α-alumina, Sb replacing Al, charge -1, spin 1/2, about C3 symmetry, nucleus: Al with 6 O at 1.88 to 2.00 Å, 3.17 Å from the atom with the most spin by hybrid DFT (HSE06) (remark: the isotropic part lacks core polarization) → isotropic hyperfine parameter a for ²⁷Al -4.22 MHz, ²⁷Al dipolar hyperfine coupling b (A$_∥$ = a$_{iso}$ + 2b) 1.82 MHz
wurtzite aluminum nitride in P6$_3$mc, No. 186, Ge replacing N, charge +1, spin 1, about Cs symmetry, nucleus: Al with 3 N at 1.84 to 1.87 Å and 1 Ge at 2.32 Å, 2.32 Å from the atom with the most spin, mean of 2 alike by hybrid DFT (HSE06) (remark: the isotropic part lacks core polarization) → isotropic hyperfine parameter a for ²⁷Al 31.2 MHz, ²⁷Al dipolar hyperfine coupling b (A$_∥$ = a$_{iso}$ + 2b) 8.36 MHz